Simulation summary

the fourth transition state in the aqueous cleavage of the Si-O bond of SiF3-OSi(OH)3 (a cluster model of SiO2) by water (1 further explicit water, in pure water, associative path; at this point: Si-O breaks) was studied in ωB97M-V/SMD//B3LYP-D4, where its Wiberg index of the scissile Si–O bond to the leaving group equals 0.29, its q_IAO(central Si) equals 2.05 e and its IAO charge on the leaving O equals -0.86 e. Within ωB97M-V/SMD//B3LYP-D4, the second transition state in Si-O bond breaking of SiH2(GeH3)-OH (a SiGe cluster) by H3O⁺-driven acid hydrolysis in water (3 further explicit waters, etchant at 1 mol/L, associative path; at this point: Si-O breaks and H transfer) is found to have a Wiberg index of the scissile Si–O bond to the leaving group of 0.12, a q_IAO(central Si) of 0.85 e and an IAO charge on the leaving O of -0.75 e. the fourth transition state in the aqueous cleavage of the Si-O bond of SiF3-OAl(OH)3⁻ (a cluster model of a silicate of Al) by HF2⁻ (3 further explicit waters, etchant at 1 mol/L, associative path; at this point: Si-O breaks) was studied in ωB97M-V/SMD//B3LYP-D4 (remark: continuum solvation is poor at so high a charge), where its Wiberg index of the scissile Si–O bond to the leaving group equals 0.07, its q_IAO(central Si) equals 2.03 e and its IAO charge on the leaving O equals -0.96 e. Within ωB97M-V/SMD//B3LYP-D4, the third intermediate (INT3) in the aqueous H3PO4 cleavage of the Si-O bond of Si(OSiH3)F2-OSiH3, a cluster model of SiO2 (3 further explicit waters, etchant at 1 mol/L, associative path; at this point: adduct) is found to have a Wiberg index of the scissile Si–O bond to the leaving group of 0.40, a q_IAO(central Si) of 1.99 e and an IAO charge on the leaving O of -0.84 e. the first intermediate in the aqueous cleavage of the Si-O bond of Si(OH)3-OCH3 (a cluster model of deposited SiO2) by H3PO4 (3 further explicit waters, etchant at 1 mol/L, associative path; at this point: adduct) was studied in ωB97M-V/SMD//B3LYP-D4, where its Wiberg index of the scissile Si–O bond to the leaving group equals 0.61, its q_IAO(central Si) equals 1.87 e and its IAO charge on the leaving O equals -0.79 e. Within ωB97M-V/SMD//B3LYP-D4, the third transition state in the aqueous cleavage of the Si-O bond of Si(OH)F2-OH by HF2⁻ (3 further explicit waters, etchant at 1 mol/L, associative path; at this point: Si-O breaks) is found to have a Wiberg index of the scissile Si–O bond to the leaving group of 0.08, a q_IAO(central Si) of 2.09 e and an IAO charge on the leaving O of -0.83 e. Within ωB97M-V/SMD//B3LYP-D4, the second transition state in Si-O bond breaking of Si(OSiH3)F2-OSiH3 (a SiO2 cluster) by H3O⁺-driven acid hydrolysis in water (no further explicit waters, etchant at 1 mol/L, associative path; at this point: Si-O breaks and H transfer) is found to have a Wiberg index of the scissile Si–O bond to the leaving group of 0.13, a q_IAO(central Si) of 2.10 e and an IAO charge on the leaving O of -0.87 e. Within ωB97M-V/SMD//B3LYP-D4, the second intermediate in the aqueous cleavage of the Si-O bond of Si(OH)F2-OSiH3 (a cluster model of SiO2) by acid hydrolysis with H3O⁺ (2 further explicit waters, etchant at 1 mol/L, associative path; at this point: adduct) is found to have a Wiberg index of the scissile Si–O bond to the leaving group of 0.44, a q_IAO(central Si) of 2.01 e and an IAO charge on the leaving O of -0.86 e. the second transition state for Si–O bond cleavage in the SiO2 cluster model Si(OSiH3)3-OSiH3 by H3PO4 and H3O⁺ in aqueous solution (3 further explicit waters, etchant at 1 mol/L, its parts already together, associative path; at this point: Si-O breaks) was studied in ωB97M-V/SMD//B3LYP-D4, where its Wiberg index of the scissile Si–O bond to the leaving group equals 0.22, its q_IAO(central Si) equals 1.89 e and its IAO charge on the leaving O equals -0.85 e. Within ωB97M-V/SMD//B3LYP-D4, the second transition state in the aqueous cleavage of the Si-O bond of Si(OH)2-O in the ring Si(OH)2O(SiH2O) (a cluster model of strained SiO2) by H2F3⁻ (3 further explicit waters, etchant at 1 mol/L, associative path; at this point: Si-O breaks and H transfer) is found to have a Wiberg index of the scissile Si–O bond to the leaving group of 0.34, a q_IAO(central Si) of 1.92 e and an IAO charge on the leaving O of -0.96 e. Within ωB97M-V/SMD//B3LYP-D4, the fourth intermediate in the aqueous cleavage of the Si-O bond of SiF3-OAl(OH)2(H2O) (a cluster model of a silicate of Al) by F⁻ (3 further explicit waters, etchant at 1 mol/L, associative path; at this point: adduct) is found to have a Wiberg index of the scissile Si–O bond to the leaving group of 0.39, a q_IAO(central Si) of 1.98 e and an IAO charge on the leaving O of -0.86 e. Within ωB97M-V/SMD//B3LYP-D4, the intermediate in the aqueous cleavage of the Si-O bond of Si(OH)3-OSi(CH3)3 (a cluster model of a silylated oxide or low-k film) by acid hydrolysis with H3O⁺ (3 further explicit waters, etchant at 1 mol/L, associative path; at this point: adduct) is found to have a Wiberg index of the scissile Si–O bond to the leaving group of 0.44, a q_IAO(central Si) of 1.89 e and an IAO charge on the leaving O of -0.82 e. Within ωB97M-V/SMD//B3LYP-D4, the third intermediate in the aqueous cleavage of the Si-O bond of SiF3-OZr(OH)3 (a cluster model of a silicate of Zr) by HF2⁻ (3 further explicit waters, etchant at 1 mol/L, associative path; at this point: adduct) is found to have a Wiberg index of the scissile Si–O bond to the leaving group of 0.47, a q_IAO(central Si) of 2.00 e and an IAO charge on the leaving O of -0.83 e. the first transition state of Si-O bond breaking in the aqueous etching of SiO2 by H3PO4 (modeled with the Si(OSiH3)F2-OSiH3 cluster) (6 further explicit waters, etchant at 1 mol/L, associative path; at this point: Si-O forms and 2 H transfers) was studied in ωB97M-V/SMD//B3LYP-D4, where its Wiberg index of the scissile Si–O bond to the leaving group equals 0.71, its q_IAO(central Si) equals 2.00 e, its IAO charge on the leaving O equals -1.01 e and its Wiberg bond order (WBO) of the forming silicon–oxygen bond equals 0.21. Within ωB97M-V/SMD//B3LYP-D4, the second transition state in the aqueous cleavage of the Si-O bond of SiF-O at a bridgehead of the cage Si(OSiH2O)3SiH (a cluster model of SiO2) by H3PO4 (3 further explicit waters, etchant at 1 mol/L, associative path; at this point: Si-O breaks and H transfer) is found to have a Wiberg index of the scissile Si–O bond to the leaving group of 0.41, a q_IAO(central Si) of 1.92 e and an IAO charge on the leaving O of -0.92 e. Within ωB97M-V/SMD//B3LYP-D4, the first intermediate in the aqueous cleavage of the Si-O bond of SiF3-OSiH3 (a cluster model of SiO2) by water (helped by acetic acid) (3 further explicit waters, etchant at 1 mol/L, associative path; at this point: adduct) is found to have a Wiberg index of the scissile Si–O bond to the leaving group of 0.69, a q_IAO(central Si) of 2.03 e and an IAO charge on the leaving O of -1.01 e. Within ωB97M-V/SMD//B3LYP-D4, the intermediate species in Si–O bond rupture via F⁻ attack on Si(OH)2F-OSi(OH)3 (a molecular model of SiO2) in aqueous medium (6 further explicit waters, etchant at 1 mol/L, associative path; at this point: adduct) is found to have a Wiberg index of the scissile Si–O bond to the leaving group of 0.66, a q_IAO(central Si) of 1.94 e and an IAO charge on the leaving O of -1.03 e. the second transition state (TS2) on the pathway in which HF2⁻ attacks Si(OH)2F-OSiH3 (a cluster representing SiO2) in water and breaks its Si–O bond (6 further explicit waters, etchant at 1 mol/L, associative path; at this point: H transfer) was studied in ωB97M-V/SMD//B3LYP-D4, where its Wiberg index of the scissile Si–O bond to the leaving group equals 0.44, its q_IAO(central Si) equals 1.95 e and its IAO charge on the leaving O equals -0.93 e. Within ωB97M-V/SMD//B3LYP-D4, the second transition state in the aqueous cleavage of the Si-O bond of Si(OH)-O at a bridgehead of the cage Si(OSiH2O)3SiH (a cluster model of SiO2) by water (helped by H3PO4) (3 further explicit waters, etchant at 1 mol/L, associative path; at this point: Si-O breaks and H transfer) is found to have a Wiberg index of the scissile Si–O bond to the leaving group of 0.40, a q_IAO(central Si) of 1.86 e and an IAO charge on the leaving O of -0.90 e. the first transition state in the aqueous cleavage of the Si-O bond of Si(CH2Cl)(CH3)2-OSiH3 (a cluster model of a silylated oxide or low-k film) by water (3 further explicit waters, in pure water, associative path; at this point: Si-O forms) was studied in ωB97M-V/SMD//B3LYP-D4, where its Wiberg index of the scissile Si–O bond to the leaving group equals 0.55, its q_IAO(central Si) equals 1.54 e, its IAO charge on the leaving O equals -1.00 e and its Wiberg bond order (WBO) of the forming silicon–oxygen bond equals 0.40. the intermediate in the aqueous cleavage of the Si-O bond of Si(OH)3-OB(OH)3⁻ (a cluster model of borosilicate glass) by OH⁻ with N(CH3)4⁺ (3 further explicit waters, etchant at 1 mol/L, its parts already together, associative path; at this point: adduct) was studied in ωB97M-V/SMD//B3LYP-D4, where its Wiberg index of the scissile Si–O bond to the leaving group equals 0.71, its q_IAO(central Si) equals 1.84 e and its IAO charge on the leaving O equals -0.91 e. the second transition state in the aqueous cleavage of the Si-O bond of Si(OH)3-OH by F⁻ (6 further explicit waters, etchant at 1 mol/L, associative path; at this point: Si-O breaks and 2 H transfers) was studied in ωB97M-V/SMD//B3LYP-D4, where its Wiberg index of the scissile Si–O bond to the leaving group equals 0.30, its q_IAO(central Si) equals 1.92 e and its IAO charge on the leaving O equals -0.78 e. the second transition state in Si-O bond breaking of Si(GeH3)3-OH (a SiGe cluster) by H3O⁺-driven acid hydrolysis in water (3 further explicit waters, etchant at 1 mol/L, associative path; at this point: Si-O breaks and H transfer) was studied in ωB97M-V/SMD//B3LYP-D4, where its Wiberg index of the scissile Si–O bond to the leaving group equals 0.16, its q_IAO(central Si) equals 0.51 e and its IAO charge on the leaving O equals -0.76 e. the second transition state in the aqueous cleavage of the Si-O bond of Si(OH)3-OB(OH)3⁻ (a cluster model of borosilicate glass) by F⁻ with NH4⁺ (3 further explicit waters, etchant at 1 mol/L, its parts already together, associative path; at this point: H transfer) was studied in ωB97M-V/SMD//B3LYP-D4, where its Wiberg index of the scissile Si–O bond to the leaving group equals 0.49, its q_IAO(central Si) equals 1.90 e and its IAO charge on the leaving O equals -0.80 e. Within ωB97M-V/SMD//B3LYP-D4, the first transition state in the aqueous cleavage of the Si-O bond of Si(OH)3-OB(OH)3⁻ (a cluster model of borosilicate glass) by HF with H3PO4 (3 further explicit waters, etchant at 1 mol/L, its parts already together, associative path; at this point: Si-F forms) is found to have a Wiberg index of the scissile Si–O bond to the leaving group of 0.75, a q_IAO(central Si) of 1.90 e, an IAO charge on the leaving O of -0.89 e and a Wiberg bond order (WBO) of the forming silicon–fluorine bond of 0.23. the fifth transition state in the aqueous cleavage of the Si-O bond of SiF2-O in the ring SiF2O(SiH2O) (a cluster model of strained SiO2) by H3PO4 (3 further explicit waters, etchant at 1 mol/L, associative path; at this point: Si-O breaks) was studied in ωB97M-V/SMD//B3LYP-D4, where its Wiberg index of the scissile Si–O bond to the leaving group equals 0.22, its q_IAO(central Si) equals 1.95 e and its IAO charge on the leaving O equals -0.89 e. the fifth transition state in the aqueous cleavage of the Si-O bond of SiF3-OAl(OH)3⁻ (a cluster model of a silicate of Al) by HF (3 further explicit waters, etchant at 1 mol/L, associative path; at this point: Si-O breaks) was studied in ωB97M-V/SMD//B3LYP-D4, where its Wiberg index of the scissile Si–O bond to the leaving group equals 0.06, its q_IAO(central Si) equals 2.04 e and its IAO charge on the leaving O equals -0.96 e. transition state 1 of H2F3⁻ cleaving the Si-O bond between Si(CH3)(OH)2 and OSi(OH)3 in an organosilicate low-k dielectric cluster model, in water (3 further explicit waters, etchant at 1 mol/L, associative path; at this point: Si-F forms and 2 H transfers) was studied in ωB97M-V/SMD//B3LYP-D4, where its Wiberg index of the scissile Si–O bond to the leaving group equals 0.70, its q_IAO(central Si) equals 1.82 e, its IAO charge on the leaving O equals -1.02 e and its Wiberg bond order (WBO) of the forming silicon–fluorine bond equals 0.20. Within ωB97M-V/SMD//B3LYP-D4, the first intermediate in the aqueous cleavage of the Si-O bond of SiF3-OGa(OH)2(H2O) (a cluster model of a silicate of Ga) by acid hydrolysis with H3O⁺ (3 further explicit waters, etchant at 1 mol/L, associative path; at this point: adduct) is found to have a Wiberg index of the scissile Si–O bond to the leaving group of 0.84, a q_IAO(central Si) of 2.01 e and an IAO charge on the leaving O of -1.03 e. the second transition structure along the aqueous reaction pathway for F⁻-mediated Si–O scission in SiO2 modeled as a Si(OH)2F-OSiH3 cluster (4 further explicit waters, etchant at 1 mol/L, associative path; at this point: Si-O breaks) was studied in ωB97M-V/SMD//B3LYP-D4, where its Wiberg index of the scissile Si–O bond to the leaving group equals 0.13, its q_IAO(central Si) equals 2.01 e and its IAO charge on the leaving O equals -1.04 e. Within ωB97M-V/SMD//B3LYP-D4, the second transition structure along the aqueous reaction pathway for F⁻-mediated Si–O scission in SiO2 modeled as a SiF3-OSi(OH)3 cluster (2 further explicit waters, etchant at 1 mol/L, associative path; at this point: Si-O forms) is found to have a Wiberg index of the scissile Si–O bond to the leaving group of 0.65, a q_IAO(central Si) of 2.03 e, an IAO charge on the leaving O of -1.03 e and a Wiberg bond order (WBO) of the forming silicon–oxygen bond of 0.07. Within ωB97M-V/SMD//B3LYP-D4, the third intermediate in the aqueous cleavage of the Si-O bond of Si(NH2)2(OH)-OSiH3 (a cluster model of silicon oxynitride) by HF2⁻ with NH4⁺ (3 further explicit waters, etchant at 1 mol/L, its parts already together, associative path; at this point: adduct) is found to have a Wiberg index of the scissile Si–O bond to the leaving group of 0.55, a q_IAO(central Si) of 1.87 e and an IAO charge on the leaving O of -1.02 e.